DFT results

With r2SCAN shifted to the HSE06 gap, we obtain for AsO7Sc3 in C222_1 an onset of direct absorption at 1 per μm of 5.62 eV, a theoretical onset above band gap of 0.56 eV, an onset of direct absorption at 10 per μm of 6.13 eV, a direct absorption at 589 nm of 0.00 per μm and an efficiency of an ideal solar cell 0.5 μm thick by direct absorption of 0.0 %.

With r2SCAN shifted to the HSE06 gap, we obtain for Ba2FO3Sc in I4mm an onset of direct absorption at 1 per μm of 5.79 eV, a theoretical onset above band gap of 0.75 eV, an onset of direct absorption at 10 per μm of 6.11 eV, a direct absorption at 589 nm of 0.00 per μm and an efficiency of an ideal solar cell 0.5 μm thick by direct absorption of 0.0 %.

With r2SCAN+U shifted to the HSE06 gap, we obtain for Pb2VOF6 in C2/c an onset of direct absorption at 1 per μm of 5.62 eV, a theoretical onset above band gap of 1.66 eV, an onset of direct absorption at 10 per μm of 5.86 eV, a direct absorption at 589 nm of 0.00 per μm and an efficiency of an ideal solar cell 0.5 μm thick by direct absorption of 0.0 %.

With r2SCAN shifted to the HSE06 gap, we obtain for KNa2ZnF5 in Immm an onset of direct absorption at 1 per μm of 8.14 eV, a theoretical onset above band gap of 1.28 eV, an onset of direct absorption at 10 per μm of 8.59 eV, a direct absorption at 589 nm of 0.00 per μm and an efficiency of an ideal solar cell 0.5 μm thick by direct absorption of 0.0 %.

Calculations on Ca4Mg3H14 in P-62m with r2SCAN shifted to the HSE06 gap yield an onset of direct absorption at 1 per μm of 4.47 eV, a theoretical onset above band gap of 0.26 eV, an onset of direct absorption at 10 per μm of 4.76 eV, a direct absorption at 589 nm of 0.00 per μm and an efficiency of an ideal solar cell 0.5 μm thick by direct absorption of 0.0 %.

With r2SCAN shifted to the HSE06 gap, we obtain for C4Na4O16TiZr2 in C2/c an onset of direct absorption at 1 per μm of 5.17 eV, a theoretical onset above band gap of 0.16 eV, an onset of direct absorption at 10 per μm of 5.39 eV, a direct absorption at 589 nm of 0.00 per μm and an efficiency of an ideal solar cell 0.5 μm thick by direct absorption of 0.0 %.

Calculations on C4H14CdCl4N2 in P21/c with r2SCAN+rVV10 shifted to the HSE06 gap yield an onset of direct absorption at 1 per μm of 5.35 eV, a theoretical onset above band gap of 0.46 eV, an onset of direct absorption at 10 per μm of 5.58 eV, a direct absorption at 589 nm of 0.00 per μm and an efficiency of an ideal solar cell 0.5 μm thick by direct absorption of 0.0 %.

Calculations on ZnS in P3m1 with r2SCAN shifted to the HSE06 gap yield an onset of direct absorption at 1 per μm of 3.43 eV, a theoretical onset above band gap of 0.03 eV, an onset of direct absorption at 10 per μm of 4.66 eV, a direct absorption at 589 nm of 0.00 per μm and an efficiency of an ideal solar cell 0.5 μm thick by direct absorption of 1.5 %.

Calculations on C22H28I2N4Ni in P-1 with r2SCAN+rVV10 shifted to the HSE06 gap yield an onset of direct absorption at 1 per μm of 4.69 eV, a theoretical onset above band gap of 0.71 eV, an onset of direct absorption at 10 per μm of 5.13 eV, a direct absorption at 589 nm of 0.00 per μm and an efficiency of an ideal solar cell 0.5 μm thick by direct absorption of 0.0 %.

Calculations on RbC2AsO6 in C2/c with r2SCAN shifted to the HSE06 gap yield an onset of direct absorption at 1 per μm of 6.31 eV, a theoretical onset above band gap of 0.11 eV, an onset of direct absorption at 10 per μm of 6.39 eV, a direct absorption at 589 nm of 0.00 per μm and an efficiency of an ideal solar cell 0.5 μm thick by direct absorption of 0.0 %.

With r2SCAN shifted to the HSE06 gap, we obtain for Li14N6O3P2 in P-3 an onset of direct absorption at 1 per μm of 5.34 eV, a theoretical onset above band gap of 0.15 eV, an onset of direct absorption at 10 per μm of 5.60 eV, a direct absorption at 589 nm of 0.00 per μm and an efficiency of an ideal solar cell 0.5 μm thick by direct absorption of 0.0 %.

With r2SCAN shifted to the HSE06 gap, we obtain for BrCeH2S2 in P2_1/m an onset of direct absorption at 1 per μm of 4.30 eV, a theoretical onset above band gap of 0.73 eV, an onset of direct absorption at 10 per μm of 5.58 eV, a direct absorption at 589 nm of 0.00 per μm and an efficiency of an ideal solar cell 0.5 μm thick by direct absorption of 0.2 %.

Calculations on Rb3K2IO6 in C2/m with r2SCAN shifted to the HSE06 gap yield an onset of direct absorption at 1 per μm of 4.29 eV, a theoretical onset above band gap of 0.84 eV, an onset of direct absorption at 10 per μm of 5.12 eV, a direct absorption at 589 nm of 0.00 per μm and an efficiency of an ideal solar cell 0.5 μm thick by direct absorption of 0.0 %.

With r2SCAN shifted to the HSE06 gap, we obtain for ClGdO4Se in C2/m an onset of direct absorption at 1 per μm of 4.98 eV, a theoretical onset above band gap of 0.36 eV, an onset of direct absorption at 10 per μm of 5.97 eV, a direct absorption at 589 nm of 0.00 per μm and an efficiency of an ideal solar cell 0.5 μm thick by direct absorption of 0.0 %.

With r2SCAN shifted to the HSE06 gap, we obtain for NaGa(SeO4)2 in C2/m an onset of direct absorption at 1 per μm of 5.43 eV, a theoretical onset above band gap of 0.66 eV, an onset of direct absorption at 10 per μm of 6.19 eV, a direct absorption at 589 nm of 0.00 per μm and an efficiency of an ideal solar cell 0.5 μm thick by direct absorption of 0.0 %.

With r2SCAN shifted to the HSE06 gap, we obtain for CsC4O3N2H4I in P-1 an onset of direct absorption at 1 per μm of 3.96 eV, a theoretical onset above band gap of 0.12 eV, an onset of direct absorption at 10 per μm of 6.12 eV, a direct absorption at 589 nm of 0.00 per μm and an efficiency of an ideal solar cell 0.5 μm thick by direct absorption of 0.1 %.

With r2SCAN shifted to the HSE06 gap, we obtain for B2PbS4 in Cccm an onset of direct absorption at 1 per μm of 3.39 eV, a theoretical onset above band gap of 0.58 eV, an onset of direct absorption at 10 per μm of 3.53 eV, a direct absorption at 589 nm of 0.00 per μm and an efficiency of an ideal solar cell 0.5 μm thick by direct absorption of 1.8 %.

Calculations on C6H24I2N4O2 in P21/c with r2SCAN+rVV10 shifted to the HSE06 gap yield an onset of direct absorption at 1 per μm of 5.53 eV, a theoretical onset above band gap of 0.05 eV, an onset of direct absorption at 10 per μm of 6.17 eV, a direct absorption at 589 nm of 0.00 per μm and an efficiency of an ideal solar cell 0.5 μm thick by direct absorption of 0.0 %.

Calculations on CaF6Na2Ni in P2_1/c with r2SCAN+U shifted to the HSE06 gap yield an onset of direct absorption at 1 per μm of 8.13 eV, a theoretical onset above band gap of 1.54 eV, an onset of direct absorption at 10 per μm of 8.35 eV, a direct absorption at 589 nm of 0.00 per μm and an efficiency of an ideal solar cell 0.5 μm thick by direct absorption of 0.0 %.

Calculations on Zr2TiSnO8 in P2 with r2SCAN shifted to the HSE06 gap yield an onset of direct absorption at 1 per μm of 4.78 eV, a theoretical onset above band gap of 0.16 eV, an onset of direct absorption at 10 per μm of 5.13 eV, a direct absorption at 589 nm of 0.00 per μm and an efficiency of an ideal solar cell 0.5 μm thick by direct absorption of 0.0 %.

Calculations on C16H24CdN8O8 in P-1 with r2SCAN+rVV10 shifted to the HSE06 gap yield an onset of direct absorption at 1 per μm of 4.07 eV, a theoretical onset above band gap of 0.11 eV, an onset of direct absorption at 10 per μm of 4.23 eV, a direct absorption at 589 nm of 0.00 per μm and an efficiency of an ideal solar cell 0.5 μm thick by direct absorption of 0.0 %.

With r2SCAN shifted to the HSE06 gap, we obtain for rubidium tellurite (Rb2TeO3) in C2/m an onset of direct absorption at 1 per μm of 4.93 eV, a theoretical onset above band gap of 0.15 eV, an onset of direct absorption at 10 per μm of 4.99 eV, a direct absorption at 589 nm of 0.00 per μm and an efficiency of an ideal solar cell 0.5 μm thick by direct absorption of 0.0 %.

Calculations on MgO9Pb3Ta2 in P-3m1 with r2SCAN shifted to the HSE06 gap with spin–orbit coupling yield an onset of direct absorption at 1 per μm of 3.33 eV, a theoretical onset above band gap of 0.00 eV, an onset of direct absorption at 10 per μm of 4.05 eV, a direct absorption at 589 nm of 0.00 per μm and an efficiency of an ideal solar cell 0.5 μm thick by direct absorption of 2.0 %.

With r2SCAN shifted to the HSE06 gap, we obtain for Ba7F2H12 in P-6 an onset of direct absorption at 1 per μm of 4.54 eV, a theoretical onset above band gap of 0.13 eV, an onset of direct absorption at 10 per μm of 4.86 eV, a direct absorption at 589 nm of 0.00 per μm and an efficiency of an ideal solar cell 0.5 μm thick by direct absorption of 0.0 %.